NbFeBa2O6 (space group P4/mmm, No. 123), +3% biaxial strain parallel to (001); GGA-PBE; DOS within ~0.2 eV of EF 0.248 states/eV per atom; spin polarisation of the electronic states near the Fermi level -42.81 %; maximum local spin moment 3.637 Bohr magnetons; strain energy per atom 18.57 meV/atom; average in-plane stress (tensile positive) 7.041 GPa
Ag2NiSn (space group Fm-3m); LDA; DOS within ~0.2 eV of EF 0.465 states/eV per atom; ⟨vF⟩ 7.005 10⁵ m/s